Simulation summary

Compound; Case; Functional; Remark; Result
the reaction Co(PF2)* → Co* + PF2* on Al/Co-terminated CoAl(110); -; rev-vdW-DF2; "this method puts whole depositions too far uphill; the program warned about an electronic state"; reaction energy at infinite separation of the adsorbed species -0.61 eV
decomposition of adsorbed Mo(HCl)N to adsorbed MoN and HCl over the Mo/N-terminated (001) surface of β-Mo2N; -; optB88-vdW//rev-vdW-DF2; this method puts whole depositions too far uphill; reaction energy at infinite separation of the adsorbed species 0.24 eV
reaction Rh(CH2CHCHCH2)(Cp)* + O* → Rh(CH2CHCCH2)(Cp)* + OH* on Rh(111); -; r²SCAN+rVV10//rev-vdW-DF2; "this method puts whole depositions too far uphill; the slab's lower magnetic state isn't used"; reaction energy at infinite separation of the adsorbed species -0.35 eV
bond scission of adsorbed CCCHCHCCHO that gives CCCHCHCCO* and H* on molybdenum (111); -; RPBE//rev-vdW-DF2; not checked against measurements; reaction energy at infinite separation of the adsorbed species -0.53 eV
amorphous HfO2 surface with an OH density of 6.7 nm⁻²; "reaction HfCp(NMe2)3 → HfCp(NMe2)3* (between the inhibitors; HfCp(NMe2)3 = (cyclopentadienyl)tris(dimethylamido)hafnium) at a full inhibitor layer of 1,3-dimethylimidazol-2-ylidene (bound by IMe + H* → C5H9N2*; 0.8 per nm²), 1.19 nm² cell"; ωB97M-V//r²SCAN+rVV10; "not checked against measurements; one patch of a glass that a learned potential made"; reaction energy before product desorption, relative to the separated reactants -2.11 eV
amorphous Si3N4 with 4.3 NH2 and 4.3 NH per nm²; "reaction N-H* + Ru(EtCp)(dmpd) → N-Ru(EtCp)* + Hdmpd (Ru(EtCp)(dmpd) = (2,4-dimethylpentadienyl)(ethylcyclopentadienyl)ruthenium) at a full inhibitor layer of acetylacetone (enol) (bound by Hacac + NH2* → C5H7O2* + NH3; 3.4 per nm²), less one molecule per cell,, 1.16 nm² cell"; r²SCAN+rVV10; "not checked against measurements; its edge-sharing tetrahedra may be unusually reactive; one patch of a glass that a learned potential made; the separated products may be too high; the slab has a lower form"; overall reaction energy, separated reactants to separated products 1.80 eV
*RhCl3 + *AlCl2 → *AlCl3 + *RhCl2 on the mixed Al/Rh-terminated RhAl(110) surface; -; r²SCAN+rVV10//rev-vdW-DF2; this method puts whole depositions too far uphill; reaction energy at infinite separation of the adsorbed species -0.73 eV
Si52N56H16 supercell representing Si-rich amorphous SiN:H with 13 at% H; reaction Si-N + NH3 → Si-NH2 + H-N of one molecule with one Si-N bond, at one 1.75 Å bond picked as typical, with the attacked Si bonded to 4 N, and the leaving N to 3 Si at angles of 118° and 127° to the bond; rev-vdW-DF2 on r²SCAN+rVV10 geometries; "the same calculation in r2SCAN+rVV10 missed its lab check on reaction energies; the glass is a bond-switching model; the attacked bond doesn't fully break"; energy of the product minus that of the free molecule plus the empty glass 1.67 eV